compound	case	theory	remark	ΔE vs. AbC AcB stacking [meV per unit cell]	interlayer gap Δz between the interfacial atomic planes [angstrom]
an antiparallel bilayer of SnSe2 midway between AbC AcB and AbC BaC stacking	sites lettered from the bottom, anions in capitals	r2SCAN+rVV10	not checked against measurements	19.60	3.248
an antiparallel bilayer of ZrSe2 in AbC CbA stacking	at -4% biaxial strain, sites lettered from the bottom, anions in capitals	rev-vdW-DF2	not checked against measurements; rough, as the gap is nearly or fully closed; sensitive to the choice of valence shells	66.06	3.518
HfS2/HfS2 bilayer in AbC CbA registry with the top layer rotated in plane by 180°	under +4% biaxial strain, stacking listed bottom to top, anions in uppercase	LDA	not checked against measurements	47.23	3.405